DFT results

Calculations on CsCl-type ThTe(100)/half-Heusler LiAlSi(110) with r²SCAN+rVV10 yield a shortest distance across of 2.91 Å and an interface dipole of 0.40 eV. Calculations on the tetragonal ScPO₄(110)/4H SiC(112̄0) heterointerface with r²SCAN+rVV10 with HSE06 band edges yield a valence offset (film less substrate) of -3.82 eV and a conduction offset (film less substrate) of -0.26 eV. With r²SCAN+rVV10, we obtain for the Cu(111)/GeO₂(101) (rutile type) interface (remark: this method failed a lab check: a work of adhesion's change between two substrates) a work of separation of 1.50 J/m², a work of adhesion (at most twice the metal's surface energy) of 1.50 J/m² and a contact angle of 101 degrees. With r²SCAN+rVV10, we obtain for orthorhombic PtO₂(110)/monoclinic Lu₂SiO₅(101̄) a work of separation of 1.62 J/m², a shortest distance across of 1.99 Å and an interface dipole of 1.35 eV. Calculations on rhombohedral SrSn₂As₂(0001)/cubic CeO₂(111) with r²SCAN+rVV10 yield a shortest distance across of 2.15 Å and an interface dipole of -0.53 eV. With DFT (r2SCAN), we obtain for the ScCu₂Ga–InGaAs₂(001) interface an interface energy of -0.15 J/m². Calculations on amorphous Si0.6Al0.4O1.54N0.17 on GaN with DFT (r2SCAN) (remark: a learned potential made the glass) yield an insulator density of 2.423 g/cm³ and an insulator's optical permittivity of 2.402. With r²SCAN+rVV10, we obtain for the Re(0001)/rutile-structured ZnF₂(110) interface a spacing of 2.12 Å. With DFT (r2SCAN), we obtain for SiO₂ on Si₀.₇₅Ge₀.₂₅(001) with Na incorporated interstitially at the interface (0.83×10¹⁴ per cm²) (remark: an idealized interface; this method failed its lab check) a segregation energy (from the interior of Si0.75Ge0.25) of -2.46 eV. With r²SCAN+rVV10, we obtain for Pmmn Ag3Sn(100) on P63/mcm Sc5Si3(10-10) a work of separation of 2.38 J/m², a shortest distance across of 2.53 Å and a contact potential of 1.37 eV. Calculations on the Ti₂Ga–AlSb(001) interface with DFT (r2SCAN) yield an interface energy of 0.65 J/m². Calculations on TiSi₂(111) (Fddd) on a trigonal SiO₂(011̄1) substrate with r²SCAN+rVV10 with HSE06 band edges (remark: this method failed a lab check: a barrier's change between two metals on one substrate) yield an electron barrier of 3.81 eV and a hole barrier of 4.06 eV. Calculations on cubic La(100)/bcc Ta(100) with r²SCAN+rVV10 yield a work of separation of 2.41 J/m², a shortest distance across of 3.01 Å and a contact potential of -1.04 eV. With r²SCAN+rVV10 with HSE06 band edges, we obtain for the cubic NaF(100)/tetragonal Cu₂HgSiTe₄(001) heterointerface a valence offset (film less substrate) of -4.55 eV and a conduction offset (film less substrate) of 3.59 eV. Calculations on hexagonal Zr₅Ge₃(101̄0) on a chalcopyrite MgGeP₂(001) substrate with r²SCAN+rVV10 with HSE06 band edges (remark: this method failed a lab check: a barrier's change between two metals on one substrate) yield an electron barrier of 0.80 eV and a hole barrier of 1.29 eV. With r²SCAN+rVV10 with HSE06 band edges, we obtain for the tetragonal CuGaTe₂(110)/half-Heusler LiAlSi(110) heterointerface a valence offset (film less substrate) of -0.42 eV and a conduction offset (film less substrate) of 0.32 eV.